Computed values

DFT-PBE gives a 2D sheet of HfSTe a density of states within about 0.2 eV of the Fermi energy of 0.223 states/eV per atom. DFT (LDA) gives a 2D sheet of niobium disulphide (two monolayers stacked with a 180° twist, sulfur above sulfur) a density of states within about 0.2 eV of the Fermi energy of 0.836 states/eV per atom. DFT-PBEsol gives a 2D sheet of vanadium disulfide a density of states within about 0.2 eV of the Fermi energy of 0.466 states/eV per atom, a spin polarization P close to the Fermi level of -12.88 % and a maximum local spin moment of 0.960 Bohr magnetons. r2SCAN+rVV10 predicts that a 2D sheet of tantalum(IV) sulfide (two monolayers stacked with a 180° twist, sulfur above sulfur) has a density of states within about 0.2 eV of the Fermi energy of 0.504 states/eV per atom.